| formula | space group | method | calculated widest DOS gap near the Fermi level EF [eV] | calculated ε(lowest unoccupied) − ε(highest occupied) [eV] |
|---|---|---|---|---|
| ordered Ge1.5Si1.5N4 | #146 | DD-RSH-CAM | 5.332 | 5.332 |